Calculated properties

Pd5SiSn in R3m (at 12 GPa) was studied in DFT-PBEsol, where its density of states within about 0.2 eV of the Fermi level equals 0.365 states/eV per atom. Within DFT (LDA), MoNbCo6 in P4/mmm is found to have a density of states within about 0.2 eV of the Fermi level of 0.963 states/eV per atom. Within DFT-PBEsol, Hf3Pt in P6_3/mmc (at 5 GPa) is found to have a density of states within about 0.2 eV of the Fermi level of 0.977 states/eV per atom. Na6CSe in R-3m was studied in AM05, where its density of states within about 0.2 eV of the Fermi level equals 0.451 states/eV per atom. Within DFT (LDA), a sheet of TaTe2 is found to have a density of states within about 0.2 eV of the Fermi level of 0.684 states/eV per atom. Within DFT (LDA), AgAu3InBi in P-6m2 is found to have a density of states within about 0.2 eV of the Fermi level of 0.364 states/eV per atom. Within DFT-PBE, Pt2PdNiSi4 in Pm is found to have a density of states within about 0.2 eV of the Fermi level of 0.298 states/eV per atom. LaCu2 in P6/mmm was studied in LDA+SOC, where its density of states within about 0.2 eV of the Fermi level equals 0.610 states/eV per atom and its mean Fermi velocity equals 5.385 10⁵ m/s. Within WC, CdHgSTe in P4/mmm (on the lattice of GeHgSTe) is found to have a density of states within about 0.2 eV of the Fermi level of 0.260 states/eV per atom. hcp iridium (-2% biaxial strain in the (0001) plane) was studied in DFT-PBEsol, where its density of states within about 0.2 eV of the Fermi level equals 1.085 states/eV per atom, its energy relative to the unstrained cell equals 25.63 meV/atom and its mean in-plane stress, positive in tension equals -15.02 GPa. Within DFT (LDA), GeScInTe4 in R3m is found to have a density of states within about 0.2 eV of the Fermi level of 0.357 states/eV per atom, a shear modulus (Hill average) of 10.02 GPa, a Young's modulus (Hill average) of 27.74 GPa, an elastic constant C11 of 71.54 GPa, an elastic constant C12 of 31.73 GPa and an elastic constant C13 of 24.08 GPa. Mn3FeP4 in Pm was studied in RPBE, where its density of states within about 0.2 eV of the Fermi level equals 0.581 states/eV per atom, its spin polarisation near the Fermi level equals -54.09 % and its largest spin moment on one atom equals 1.610 μB. copper(II) selenide in P4/nmm (-2.25% uniaxial strain along [100]) was studied in PBE+D3(BJ), where its density of states within about 0.2 eV of the Fermi level equals 0.666 states/eV per atom, its mean Fermi velocity equals 4.780 10⁵ m/s, its energy relative to the unstrained cell equals 2.035 meV/atom and its uniaxial stress, positive in tension equals -1.384 GPa. InGaPSb in R3m was studied in DFT (LDA), where its density of states within about 0.2 eV of the Fermi level equals 0.145 states/eV per atom. Within DFT-PBE, AuCu3-type ScIn3 in Pm-3m (-1% biaxial strain in the (111) plane) (remark: doubtful) is found to have a density of states within about 0.2 eV of the Fermi level of 0.516 states/eV per atom and a mean Fermi velocity of 5.678 10⁵ m/s. Pt5InAs in P4/mmm (+1% biaxial strain in the (100) plane) was studied in DFT-PBE, where its density of states within about 0.2 eV of the Fermi level equals 0.207 states/eV per atom, its energy relative to the unstrained cell equals 2.103 meV/atom and its mean in-plane stress, positive in tension equals 1.801 GPa. Fe3Co2 in I4/mmm (+0.75% biaxial strain in the (001) plane) was studied in DFT-PBEsol, where its density of states within about 0.2 eV of the Fermi level equals 0.695 states/eV per atom, its spin polarisation near the Fermi level equals -57.02 %, its largest spin moment on one atom equals 2.708 μB, its energy relative to the unstrained cell equals 0.983 meV/atom and its mean in-plane stress, positive in tension equals 2.122 GPa. Within SCAN, TaWRu3Co3 in P4mm is found to have a density of states within about 0.2 eV of the Fermi level of 0.725 states/eV per atom. HfPtS2Te2 in Pm (-2% biaxial strain in the (001) plane) was studied in DFT-PBE, where its density of states within about 0.2 eV of the Fermi level equals 0.211 states/eV per atom. Within AM05, Si5C3Ge2 in R3m is found to have a density of states within about 0.2 eV of the Fermi level of 0.184 states/eV per atom. body-centered cubic silver was studied in DFT-PBEsol, where its density of states within about 0.2 eV of the Fermi level equals 0.279 states/eV per atom, its mean Fermi velocity equals 13.74 10⁵ m/s, its elastic constant C11 equals 110.4 GPa, its elastic constant C12 equals 121.1 GPa and its elastic constant C44 equals 67.62 GPa. Within DFT-PBE, KLaTiNbO6 in F-43m (-0.8% uniaxial strain along [111]) is found to have a density of states within about 0.2 eV of the Fermi level of 0.196 states/eV per atom. Within DFT (LDA), Ni3Ag3Al2 in Pmm2 (-1% biaxial strain in the (001) plane) is found to have a density of states within about 0.2 eV of the Fermi level of 0.498 states/eV per atom, an energy relative to the unstrained cell of 1.757 meV/atom and a mean in-plane stress, positive in tension of -2.227 GPa. HfNbC2 in P4/mmm (+4.5% biaxial strain in the (001) plane) was studied in DFT-PBE, where its density of states within about 0.2 eV of the Fermi level equals 0.302 states/eV per atom, its mean Fermi velocity equals 7.034 10⁵ m/s, its energy relative to the unstrained cell equals 83.29 meV/atom and its mean in-plane stress, positive in tension equals 22.41 GPa.